First-principles data

Calculations on hexagonal AgAl in P-6m2 (biaxial ε∥ = +0.8%, (0001) plane) with EAM (force field) (remark: doubtful: it relaxed to a cell whose proportions differ from the given one's by over 8%) yield a strain-induced change in total energy of 1.328 meV atom⁻¹ and a mean biaxial stress (tension positive) of 1.533 GPa.
Calculations on trigonal ordered ZnS₀.₅Se₀.₅ in P3m1 (+4.5% biaxial (0001) strain at constant perpendicular cell length) with DFT (PBEsol) yield a strain-induced change in total energy of 38.63 meV atom⁻¹ and a mean biaxial stress (tension positive) of 6.183 GPa.
Calculations on trigonal YLuAl₂O₆ in P-3m1 (biaxial ε∥ = -1%, (10-10) plane) with MACE-MPA-0 (machine-learned potential) yield a strain-induced change in total energy of 1.944 meV atom⁻¹ and a mean biaxial stress (tension positive) of -2.667 GPa.
Calculations on cubic BiSn in Fm-3m (under uniaxial strain of -1% in the [110] direction) with DFT (PBE) yield a strain-induced change in total energy of 0.190 meV atom⁻¹ and a uniaxial stress σ (positive in tension) of -0.181 GPa.
With DFT (PBE), we obtain for Y2CdP2Br2 in R3m (+1.5% biaxial strain in the (0001) plane, other dimensions held) a strain-induced change in total energy of 3.658 meV atom⁻¹ and a mean biaxial stress (tension positive) of 1.367 GPa.
With DFT (PBEsol), we obtain for a two-dimensional structure of cadmium chloride (biaxially strained in plane by +1%) a strain-induced change in total energy of 1.060 meV atom⁻¹ and an avg. in-plane σ2D (tension > 0) of 0.396 N/m.
Calculations on NiPt in R-3m (+1.5% shear strain between [0001] and [11-20]) with MEAM (force field) yield a strain-induced change in total energy of 0.675 meV atom⁻¹ and a shear stress of 1.092 GPa.
Calculations on antifluorite potassium hexabromoplatinate(IV) ([110], [001] shear strain component = +1.2%) with DFT (PBE) yield a strain-induced change in total energy of 0.099 meV atom⁻¹ and a shear stress of 0.077 GPa.
With Buckingham (force field), we obtain for brookite TiO2 in Pbca (-1.5% uniaxial strain along [010], other dimensions held) a strain-induced change in total energy of 1.966 meV atom⁻¹ and a uniaxial stress σ (positive in tension) of -4.002 GPa.
With PET-OMat-S (machine-learned potential), we obtain for Sr2FeOsO6 in Fm-3m (-1.5% biaxial strain in the (111) plane) a strain-induced change in total energy of 4.775 meV atom⁻¹ and a mean biaxial stress (tension positive) of -4.150 GPa.
Calculations on trigonal tellurium in P3₁21 (biaxial ε∥ = +1.5%, (11-20) plane) with PBE+D3(BJ) yield a strain-induced change in total energy of 3.752 meV atom⁻¹ and a mean biaxial stress (tension positive) of 1.209 GPa.
With DFT (PBEsol), we obtain for tetragonal ordered Cd₀.₂Mg₀.₈O in I-4m2 (-2.4% biaxial (001) strain at constant perpendicular cell length) a strain-induced change in total energy of 12.40 meV atom⁻¹ and a mean biaxial stress (tension positive) of -6.532 GPa.
With PET-OMat-S (machine-learned potential), we obtain for tetragonal chromium vanadate in P-42₁m (biaxial ε∥ = -1.2%, (100) plane) a strain-induced change in total energy of 2.390 meV atom⁻¹ and a mean biaxial stress (tension positive) of -3.181 GPa.
Calculations on PbSn4Se5 in I4/mmm (+0.8% biaxial strain in the (001) plane) with LAK yield a strain-induced change in total energy of 1.291 meV atom⁻¹ and a mean biaxial stress (tension positive) of 0.851 GPa.
With DFT (PBEsol), we obtain for rhombohedral magnesium germanium nitride in R3m (+1.5% biaxial (0001) strain at constant perpendicular cell length) a strain-induced change in total energy of 5.508 meV atom⁻¹ and a mean biaxial stress (tension positive) of 4.946 GPa.
Calculations on a two-dimensional structure of ordered ZrS₁.₅Se₀.₅ (biaxially strained in plane by +0.8%) with PET-OMat-S+D3(BJ) (machine-learned potential) yield a strain-induced change in total energy of 1.476 meV atom⁻¹ and an avg. in-plane σ2D (tension > 0) of 0.797 N/m.
Calculations on trigonal Mg₂ZnO₃ in P-3m1 (biaxial ε∥ = +1%, (0001) plane) with PET-OMAD-S (machine-learned potential) yield a strain-induced change in total energy of 1.584 meV atom⁻¹ and a mean biaxial stress (tension positive) of 2.218 GPa.
Calculations on CoNiAl in Cm (-2% biaxial strain in the (001) plane) with PET-OMat-S (machine-learned potential) yield a strain-induced change in total energy of 7.966 meV atom⁻¹ and a mean biaxial stress (tension positive) of -5.692 GPa.
With DFT (PBE), we obtain for tetragonal ordered Cs₀.₅Rb₀.₅Cl₀.₇₅Br₀.₂₅ in P4mm (biaxial ε∥ = +0.8%, (100) plane) a strain-induced change in total energy of 0.350 meV atom⁻¹ and a mean biaxial stress (tension positive) of 0.191 GPa.
Calculations on monoclinic hafnium oxide in P2₁/c (biaxial ε∥ = -3%, (010) plane) with DFT (PBE) (remark: doubtful) yield a strain-induced change in total energy of 17.84 meV atom⁻¹.
Calculations on orthorhombic nickel germanide in Pnma (biaxial ε∥ = -2.4%, (001) plane) with MACE-MPA-0 (machine-learned potential) yield a strain-induced change in total energy of 9.224 meV atom⁻¹ and a mean biaxial stress (tension positive) of -4.551 GPa.
With SevenNet-l3i5 (machine-learned potential), we obtain for a two-dimensional structure of VSeTe (biaxially strained in plane by -1%) a strain-induced change in total energy of 1.893 meV atom⁻¹ and an avg. in-plane σ2D (tension > 0) of -0.884 N/m.
Calculations on hexagonal CrFeB₄ in P-6m2 (under uniaxial strain of -2% in the [1-100] direction) with PET-OMat-S (machine-learned potential) yield a strain-induced change in total energy of 3.498 meV atom⁻¹ and a uniaxial stress σ (positive in tension) of -7.227 GPa.
With GFN1-xTB (tight binding), we obtain for zinc-blende SiGe in F-43m (-1% biaxial strain in the (001) plane) a strain-induced change in total energy of 1.701 meV atom⁻¹ and a mean biaxial stress (tension positive) of -1.192 GPa.